DFT results

- aniline adsorbed on fluorinated α-Al2O3(0001), with 5.1 terminal F and 5.1 bridging F per nm², 0.73 intact molecules per nm²: r²SCAN+rVV10 shortest bond from adsorbate N to surface Al 1.99 Å, shortest hydrogen bond (N-H···F, from the adsorbate's H to the acceptor) 1.92 Å, largest change in C-N bond length on adsorption 0.089 Å, largest change in N-H bond length on adsorption 0.015 Å, largest change in C-C bond length on adsorption -0.011 Å